Task: estimate the r2SCAN+D3(BJ) result for TaMo$_2$S$_6$ in Cm, #8.
Answer: a-axis length 16.82 Å, unit cell dimension b 3.235 Å, c 6.311 Å, crystal density 5.725 g cm⁻³, nearest-neighbor distance averaged over all atoms 2.409 Å and lattice parameter β (conventional cell) 107.2 °

Task: estimate the r2SCAN+D3(BJ) result for VNCl$_4$ in P$\bar{1}$, #2.
Answer: a-axis length 5.887 Å, unit cell dimension b 7.093 Å and c 7.624 Å

Q: What does r²SCAN give for Zn substituting for Al in Ca3AuAl3Ge2 in P31m (1 in 9)?
A: The a-axis length is 6.976 Å, the c is 4.384 Å, the average bond length at the dopant site (12 nearest neighbors) is 3.051 Å and the volume change per atom is -0.302 %.

Q: What does r²SCAN give for a magnesium-on-ruthenium substitution in SrRu$_2$O$_6$ in P$\bar{3}$1m, #162 (25% Mg)?
A: The a-axis length is 5.236 Å, the c is 5.182 Å, the average bond length at the dopant site (6 nearest neighbors) is 2.041 Å and the volume change per atom is 0.085 %.

Q: What does r²SCAN give for a zinc-on-aluminum substitution (next to 4 Co and 4 Ti) in TiTaCo$_2$Al$_4$ in P4mm, #99 (12.5% Zn)?
A: The a-axis length is 3.833 Å, the c is 7.798 Å, the average bond length at the dopant site (8 nearest neighbors) is 2.620 Å and the volume change per atom is -0.439 %.

Q: What does r²SCAN give for a gallium-on-gold substitution in Pt$_6$AuSn in P4/mmm, #123 (1 in 4)?
A: The a-axis length is 3.996 Å, the c is 7.989 Å, the average bond length at the dopant site (12 nearest neighbors) is 2.781 Å and the volume change per atom is -0.573 %.

Task: estimate the GGA-PBEsol result for an erbium-on-titanium substitution in tetragonal PbTiO$_3$ (1 in 8).
Answer: a-axis length 3.872 Å, c 4.395 Å, average bond length at the dopant site (5 nearest neighbors) 2.121 Å and volume change per atom 3.748 %

Q: What does r2SCAN+rVV10 give for a silver-on-bismuth substitution in GeBi$_2$Te$_4$ in R$\bar{3}$m, #166 (1 in 8)?
A: The a-axis length is 4.288 Å, the c is 41.22 Å, the average bond length at the dopant site (6 nearest neighbors) is 3.040 Å and the volume change per atom is -3.896 %.

Task: estimate the r²SCAN result for a copper-on-cobalt substitution in MgLaCoAl$_2$ in P4/mmm, #123 (1 in 8).
Answer: a-axis length 4.590 Å, c 4.768 Å, average bond length at the dopant site (6 nearest neighbors) 2.382 Å and volume change per atom 0.918 %

Task: estimate the GGA-PBEsol result for B substituting for Ga in Ga2S2Te in I41md (1 in 12).
Answer: a-axis length 7.000 Å, c 9.979 Å, average bond length at the dopant site (4 nearest neighbors) 2.038 Å and volume change per atom -3.103 %

Task: estimate the GGA-PBEsol result for RbEuSe$_2$ in R$\bar{3}$m, #166.
Answer: a-axis length 4.293 Å, c 23.46 Å, crystal density 5.260 g cm⁻³, nearest-neighbor distance averaged over all atoms 3.049 Å and average distance between Se and its 3 nearest neighbours 2.924 Å

Task: estimate the r²SCAN result for AgCr$_4$MnSe$_8$ in I$\bar{4}$m2, #119.
Answer: a-axis length 7.542 Å and c 10.65 Å

Task: estimate the r²SCAN result for Zn substituting for Au in K2AuBi in Cmcm (12.5% Zn).
Answer: a-axis length 10.69 Å, unit cell dimension b 8.107 Å, c 6.574 Å, average bond length at the dopant site (2 nearest neighbors) 2.711 Å and volume change per atom 0.250 %

Q: What does r2SCAN+D3(BJ) give for Nb$_2$Sn$_3$S$_7$Se$_3$ in Cm, #8?
A: The a-axis length is 13.56 Å, the unit cell dimension b is 3.609 Å, the c is 14.52 Å, the crystal density is 4.698 g cm⁻³, the nearest-neighbor distance averaged over all atoms is 2.519 Å and the lattice parameter β (conventional cell) is 93.45 °.

Q: What does r²SCAN give for an oxygen-on-carbon substitution (site 4 of 6) in Ti$_2$Ta$_2$AlC$_3$ in P3m1, #156 (4.17% O)?
A: The a-axis length is 3.100 Å, the c is 23.83 Å, the average bond length at the dopant site (6 nearest neighbors) is 2.319 Å and the volume change per atom is 0.169 %.

Task: estimate the r²SCAN result for a scandium-on-zirconium substitution (6-fold site) in hexagonal ZrO in P$\bar{6}$2m, #189 (16.7% Sc).
Answer: a-axis length 5.311 Å, c 3.125 Å, average bond length at the dopant site (6 nearest neighbors) 2.239 Å and volume change per atom -1.131 %

Task: estimate the r²SCAN result for ordered Si$_{0.25}$Ge$_{0.75}$C in Cm, #8.
Answer: a-axis length 11.85 Å, unit cell dimension b 3.185 Å and c 5.516 Å

Task: estimate the GGA-PBEsol result for Ba2CdH6 in I4/mmm.
Answer: a-axis length 4.171 Å and c 14.56 Å

Q: What does r²SCAN give for a tellurium-on-polonium substitution in HgAl$_2$Po$_4$ in I$\bar{4}$, #82 (1 in 20)?
A: The a-axis length is 6.397 Å, the c is 12.23 Å, the average bond length at the dopant site (3 nearest neighbors) is 2.731 Å and the volume change per atom is -0.358 %.

Task: estimate the GGA-PBEsol result for Gd3SnO in C222.
Answer: a-axis length 6.749 Å, unit cell dimension b 6.750 Å and c 4.737 Å

As measured, Au (Fm-3m) has a = 4.07 Å (fcc, 298 K).
Task: estimate the r²SCAN result for fcc Au.
Answer: a-axis length 4.123 Å

Q: What does r²SCAN give for a cadmium-on-gold substitution (next to 8 Au, 3 In and 1 Pd) in PdAu$_3$In$_2$ in C2/m, #12 (1 in 18) (remark: doubtful: the k-mesh, or the interpolation on it, may be too coarse)?
A: The a-axis length is 13.16 Å, the unit cell dimension b is 3.871 Å, the c is 9.726 Å and the average bond length at the dopant site (12 nearest neighbors) is 3.015 Å.

Q: What does HSE give for CsH$_5$P$_2$O$_8$ in P$\bar{1}$, #2?
A: The a-axis length is 6.923 Å and the unit cell dimension b is 7.858 Å.

Task: estimate the r²SCAN result for an iodine-on-selenium substitution (next to 4 Mg) in ordered Mg$_{0.4}$Hg$_{0.2}$Zn$_{0.4}$Se in I$\bar{4}$m2, #119 (1 in 25).
Answer: a-axis length 4.172 Å, c 29.84 Å, average bond length at the dopant site (4 nearest neighbors) 2.928 Å and volume change per atom 2.212 %